Crystal & System & Theory & Remark & Result \\
\hline
Cl transfer to the surface (SiCl$_{4}$* → SiCl$_{3}$* + Cl*) on the Si-terminated Mo$_{3}$Si(110) slab with a preadsorbed N layer of 11.8 atoms nm⁻² & 1.35 nm² cell & optB88-vdW//rev-vdW-DF2 & the same calculation in rev-vdW-DF2 missed its lab check on clean surfaces' barriers; the surface itself rearranges; the layer rearranges into a higher form than its reference, and a lower one may exist; the layer rearranges into a lower form than its reference; the layer has a lower arrangement that the search missed; counts from the reactant's rearranged layer; may include a further rebuilding of the surface & E$_{a}$,rev (from separately adsorbed products) 2.25 eV \\
elementary step Si$_{3}$H$_{8}$* → SiH$_{3}$SiHSiH$_{3}$* + H* on CoSi(100) (Co/Si termination) precovered with 1.9 cyclopentadienyl (Cp) per nm² & 1.56 nm² cell & r2SCAN+rVV10//rev-vdW-DF2 & the same calculation in rev-vdW-DF2 missed its lab check on clean surfaces' barriers; the slab's lower magnetic state isn't used & E$_{a}$,rev (from separately adsorbed products) 0.92 eV; apparent activation barrier, referenced to the gas-phase reactant -3.24 eV \\
SiH$_{3}$CH$_{3}$_ad → CH$_{3}$_ad + SiH$_{3}$_ad on F-precovered NbSi$_{2}$(10$\bar{1}$2) (Si-term., 16.3 F_ad/nm²) & 1.53 nm² cell & RPBE//rev-vdW-DF2 & the surface itself rearranges; the layer rearranges into a higher form than its reference, and a lower one may exist; the layer has a lower arrangement that the search missed; may include a further rebuilding of the surface; a lower path, on which other bonds change too, may exist & E$_{a}$,rev (from separately adsorbed products) 3.43 eV \\
reaction Si2Cl6* → 2 SiCl3* on Ni-terminated δ-Ni2Si(100) (axes b < a < c) precovered with 1.9 PF3 per nm² & 1.05 nm² cell & RPBE//rev-vdW-DF2 & close to its periodic image, so may depend on the cell's size; only an estimate, as no saddle converged & E$_{a}$,rev (from separately adsorbed products) 3.26 eV \\
reaction SiH3Cl* → SiH3* + Cl* on Si-terminated PtSi(011) (axes b < a < c) precovered with 6.3 Cl per nm² & 1.58 nm² cell & rev-vdW-DF2 & this method missed its lab check on clean surfaces' barriers; the layer rearranges into a higher form than its reference, and a lower one may exist; the surface itself rearranges & E$_{a}$,rev (from separately adsorbed products) 1.32 eV \\
SiH$_{3}$Cl* → SiH$_{3}$* + Cl* on Si-terminated C54-TiSi$_{2}$(111) with preadsorbed C$_{6}$H$_{6}$ at 1.7 nm⁻² & 1.82 nm² cell & r2SCAN+rVV10//rev-vdW-DF2 & the same calculation in rev-vdW-DF2 missed its lab check on clean surfaces' barriers; only an estimate, as no saddle converged & E$_{a}$,rev (from separately adsorbed products) 0.45 eV; apparent activation barrier, referenced to the gas-phase reactant -0.33 eV \\
Ti(CH$_{3}$)Cl* → Ti(CH$_{3}$)* + Cl* on Al$_{3}$Ti(110), Al-terminated, 5.7 Al(CH$_{3}$) nm⁻² precoverage & 1.4 nm² cell & optB88-vdW//rev-vdW-DF2 & the same calculation in rev-vdW-DF2 missed its lab check on clean surfaces' barriers; an adsorbed state may be short-lived; the layer has a lower arrangement that the search missed; the barrier may be too high, as the path starts above the reactants' lowest state; the layer rearranges into a higher form than its reference, and a lower one may exist; the search may have missed a lower arrangement of the layer & E$_{a}$,rev (from separately adsorbed products) 0.68 eV \\
SiH$_{4}$* → SiH$_{3}$* + H* on CoSi$_{2}$(111), Si-terminated, 6.3 CH$_{2}$CHCH$_{2}$ nm⁻² precoverage & 1.12 nm² cell & optB88-vdW//rev-vdW-DF2 & the same calculation in rev-vdW-DF2 missed its lab check on clean surfaces' barriers; the surface itself rearranges; the layer rearranges into a higher form than its reference, and a lower one may exist; the barrier may be too high, as the path starts above the reactants' lowest state; the search may have missed a lower arrangement of the layer; the barrier may be too low, as DFT didn't follow the whole path & E$_{a}$,rev (from separately adsorbed products) 1.89 eV \\